Calculated properties

PBEsol+DMFT predicts that Mn_Ni (site 3 of 4) in monoclinic Ni4In3Bi3 intermetallic [Pm] (25% Mn-doped) has a largest lasting moment of a d shell in the paramagnet of 3.259 μB and a largest instantaneous moment of a d shell of 3.447 μB.
PBEsol+DMFT predicts that Nb5SnGe2 [Fmmm] has a largest lasting moment of a d shell in the paramagnet of 0.091 μB and a largest instantaneous moment of a d shell of 1.739 μB.
PBEsol+DMFT predicts that tetragonal Zr2VSi2 (zirconium vanadium silicide) [P4/mbm] has a largest lasting moment of a d shell in the paramagnet of 0.525 μB, a largest instantaneous moment of a d shell of 1.983 μB and a mass enhancement of the quasiparticles of 1.303.
PBEsol+DMFT predicts that tetragonal Ni2Pd4AgBi intermetallic [P4/mmm] has a largest lasting moment of a d shell in the paramagnet of 0.750 μB, a largest instantaneous moment of a d shell of 1.039 μB and a mass enhancement of the quasiparticles of 5.472.
PBEsol+DMFT gives trigonal barium cuprate [P3_121] a largest lasting moment of a d shell in the paramagnet of 0.849 μB and a largest instantaneous moment of a d shell of 0.940 μB.
PBEsol+DMFT gives the (100) surface of K2PdS2 [Immm] (9.0 Å film) a largest lasting moment of a d shell in the paramagnet of 0.097 μB, a largest instantaneous moment of a d shell of 0.760 μB and a mass enhancement of the quasiparticles of 1.072.
PBEsol+DMFT predicts that hexagonal CSeTiZr [P6_3mc] has a largest lasting moment of a d shell in the paramagnet of 0.084 μB and a largest instantaneous moment of a d shell of 1.549 μB.
PBEsol+DMFT gives Ir3Rh2 [I4/mmm] a largest lasting moment of a d shell in the paramagnet of 0.075 μB, a largest instantaneous moment of a d shell of 1.299 μB and a mass enhancement of the quasiparticles of 1.072.
PBEsol+DMFT predicts that the (100) surface of tetragonal W4Mn intermetallic [I4/m] (film 3.4 angstroms in thickness) has a largest lasting moment of a d shell in the paramagnet of 3.296 μB and a largest instantaneous moment of a d shell of 3.480 μB.
PBEsol+DMFT predicts that the (100) surface of tetragonal YMnGe (yttrium manganese germanide) [P4/nmm] (film 11.8 angstroms in thickness) has a largest lasting moment of a d shell in the paramagnet of 2.622 μB and a largest instantaneous moment of a d shell of 3.036 μB.
PBEsol+DMFT predicts that As substituting for Ti in C15 TiCo2 [Fd-3m] (1 in 8) has a largest lasting moment of a d shell in the paramagnet of 0.328 μB and a largest instantaneous moment of a d shell of 1.634 μB.
PBEsol+DMFT predicts that tetragonal VZn2Ga intermetallic [P4/mmm] has a largest lasting moment of a d shell in the paramagnet of 0.326 μB, a largest instantaneous moment of a d shell of 1.972 μB and a mass enhancement of the quasiparticles of 1.367.
PBEsol+DMFT predicts that the (100) surface of tetragonal Ni2MnGa intermetallic [I4/mmm] (film 3.7 angstroms in thickness) has a largest lasting moment of a d shell in the paramagnet of 3.913 μB and a largest instantaneous moment of a d shell of 3.996 μB.
PBEsol+DMFT predicts that a (001)-oriented monoclinic nickel tungstate surface [P2_1/c] (film 5.0 angstroms in thickness) has a largest lasting moment of a d shell in the paramagnet of 1.861 μB and a largest instantaneous moment of a d shell of 1.908 μB.
PBEsol+DMFT predicts that a film, in (001) orientation, of CrAl2 intermetallic (thickness ≈ 12 Å) has a largest lasting moment of a d shell in the paramagnet of 3.305 μB and a largest instantaneous moment of a d shell of 3.570 μB.
PBEsol+DMFT predicts that tetragonal Ta5VPt2 intermetallic [P-4m2] has a largest lasting moment of a d shell in the paramagnet of 0.665 μB and a largest instantaneous moment of a d shell of 1.974 μB.